DFT results

At the SevenNet-l3i5+D3(BJ) (machine-learned potential) level, a sheet of ordered Cd₀.₅Zn₀.₅Br₂ shows an average two-dimensional elastic modulus E_2D of 26.55 N/m.